Computed values

r²SCAN gives Ni₃Si [P6₃/mmc, #194] a nickel electric field gradient (V_zz) of -1.76 ×10²¹ V/m², a (V_xx − V_yy)/V_zz at the Ni site of 0.74, a Ni NQCC (absolute value) of 6.91 MHz, a highest zero-field quadrupole resonance frequency of the Ni nuclei of 3.76 MHz, a silicon electric field gradient (V_zz) of -1.13 ×10²¹ V/m² and a (V_xx − V_yy)/V_zz at the Si site of 0.00.
r²SCAN gives MgPt₄P₆ [C2/c, #15] a magnesium electric field gradient (V_zz) of -0.74 ×10²¹ V/m², a (V_xx − V_yy)/V_zz at the Mg site of 0.70, a Mg NQCC (absolute value) of 3.56 MHz and a highest zero-field quadrupole resonance frequency of the Mg nuclei of 0.989 MHz.